Calculated properties

* epsilon-indium monoselenide [P-6m2, #187], Au substituting for In (site 2 of 2), on 1 of 16 sublattice sites: rVV10 computed gap between filled and empty levels 0.000 eV
* ordered Sn0.5Si3.5Ge3C [Cm, #8], P substituting for C (4-fold site), on 1 of 6 sublattice sites: HSE06 computed gap between filled and empty levels 0.000 eV
* SnGe10Si [P3m1], neutral Ge vacancy (site 3 of 10), 48-atom cell: rev-vdW-DF2 computed gap between filled and empty levels 0.000 eV
* Sr2InSbO6 [P21/c], neutral Sr-on-Sb antisite, 40-atom cell: PBE0 computed gap between filled and empty levels 0.000 eV, net spin moment of the cell 3 μB, largest spin moment on one atom 0.690 μB
* In5AlN5As [P3m1, #156], neutral As-on-In antisite defect (site 3 of 5), 36-atom supercell: HSE06 computed gap between filled and empty levels 0.000 eV
* stannite-type Cu2ZnSiTe4, Sn substituting for Te, on 1 of 16 sublattice sites: PBEsol computed gap between filled and empty levels 0.000 eV
* ordered In0.6Ga0.4P0.4Sb0.6 [Cm, #8]: r2SCAN computed gap between filled and empty levels 0.000 eV
* Pb4Sn2Se5Te [P3m1]: PBEsol computed gap between filled and empty levels 0.126 eV
* SrCa2CuF8 [P-1]: HSE06 computed gap between filled and empty levels 5.409 eV, largest spin moment on one atom 0.828 μB
* HfZrS3Te [P2/m]: r2SCAN+D3(BJ)-ATM computed gap between filled and empty levels 0.000 eV
* MgZn6Se5Te2 [R3m]: LDA (remark: doubtful: the cell isn't fully relaxed) computed gap between filled and empty levels 0.179 eV
* Cu2HgGeS2Se2 [C2, #5]: vdW-DF2 computed gap between filled and empty levels 0.039 eV